TaWMo2S8 in Cm, (100) biaxial strain, ε = -1.2%; LDA; average DOS within approximately ±0.4 eV of the Fermi level: 0.278 states/eV per atom
MgInH5 in Immm; PBEsol; median photon energy of the optical transitions: 5.111 eV; hole conductivity effective mass (directional harmonic mean): 0.577 m0
AuAgIn2 in P3m1, constrained to the AuCuIn2 lattice; PBEsol; average DOS within approximately ±0.2 eV of the Fermi level: 0.391 states/eV per atom
CoNiSi4 in Pmmn, (100) biaxial strain, ε = -1.5%; r²SCAN; largest Co–ligand distance in the first coordination shell: 2.302 Å; strain along the (100) plane normal: 1.181 %
NaSb3O4Br2 in Amm2; MACE-MPA-0 (machine-learned potential) (remark: without LO-TO splitting); highest optical phonon frequency at Γ: 536 cm⁻¹
Hf4InGe in Cmmm; PET-MAD-S 1.6 (machine-learned potential); lowest optical phonon frequency at Γ (imaginary shown as negative): 62.37 cm⁻¹
Al2IrCrO8 in Cmmm, on the lattice of Sc2IrCrO8; r²SCAN; magnetic moment: 0.2 μB per atom
Zn2InSb2 in I4/mmm; LDA; average DOS within approximately ±0.2 eV of the Fermi level: 0.328 states/eV per atom
Nb3TeSe5 in Cm; rVV10; cell volume per atom: 24 Å3/atom
Ti2CdBr4 in C2/m; PBEsol; cell volume per atom: 27 Å3/atom
Gd2CN2O2 in P-3m1, (0001) biaxial strain, ε = +1.6%; PBEsol; strain along the (0001) plane normal: -1.227 %
Lu2BiO2 in I4/mmm; LAK; average DOS within approximately ±0.2 eV of the Fermi level: 0.106 states/eV per atom
WAs4 in C2/c; rMS-RPBEl; cell volume per atom: 20 Å3/atom
RuGaCl6 in R-3; PBEsol+DMFT; computed energy band gap: 0.3 eV
Al7P2As3Bi2 in R3m, -0.8% biaxial strain in the (0001) plane; SevenNet-0 (machine-learned potential); cell volume per atom: 25 Å3/atom
Fe6Co in R-3m; r²SCAN; bulk modulus B: 184 GPa